Computed values

Task: estimate the RPBE result for a lone Pt ad-atom on Ir(110) (remark: the same calculation in r2SCAN+rVV10 missed its lab check on metal adatoms).
Answer: adatom adsorption energy, E_ads = E(slab+atom) − E(slab) − E(atom) -5.177 eV

Q: What does RPBE give for a single Ti adatom on Au(111) with both in-plane lattice constants reduced by 1.5% (remark: the same calculation in r2SCAN+rVV10 missed its lab check on metal adatoms; the adatom is metastable, as it's lower once it enters or rearranges the surface)?
A: The adatom adsorption energy, E_ads = E(slab+atom) − E(slab) − E(atom) is -3.245 eV.

Task: estimate the PBEsol result for a lone Ga ad-atom on Al(111) (remark: the same calculation in r2SCAN+rVV10 missed its lab check on metal adatoms).
Answer: adatom adsorption energy, E_ads = E(slab+atom) − E(slab) − E(atom) -2.796 eV

Q: What does rev-vdW-DF2 give for a single Ir adatom on monolayer WSe2 under 3% of biaxial tension (remark: the same calculation in r2SCAN+rVV10 missed its lab check on metal adatoms)?
A: The adatom adsorption energy, E_ads = E(slab+atom) − E(slab) − E(atom) is -3.044 eV.

Q: What does RPBE give for a single Mo adatom on Ag(111) with both in-plane lattice constants reduced by 1.5% (remark: the same calculation in r2SCAN+rVV10 missed its lab check on metal adatoms)?
A: The adatom adsorption energy, E_ads = E(slab+atom) − E(slab) − E(atom) is -1.384 eV.

Task: estimate the r²SCAN+rVV10 result for an isolated Co adatom on Cu(100) with 25% Zn in the top layer (remark: this method missed its lab check on metal adatoms; the added element's arrangement is assumed).
Answer: adatom adsorption energy, E_ads = E(slab+atom) − E(slab) − E(atom) -3.380 eV

Q: What does r²SCAN+rVV10 give for a single Si adatom on monolayer h-BN (remark: not checked against measurements)?
A: The adatom adsorption energy, E_ads = E(slab+atom) − E(slab) − E(atom) is -0.739 eV.

Task: estimate the RPBE result for one Co atom adsorbed on Ta(110) containing 25 at.% Co in the topmost layer (remark: the same calculation in r2SCAN+rVV10 missed its lab check on metal adatoms; it's partly embedded in the top layer; functionals disagree on its spin; the slab's magnetism may be an artefact; the added element's arrangement is assumed).
Answer: adatom adsorption energy, E_ads = E(slab+atom) − E(slab) − E(atom) -4.356 eV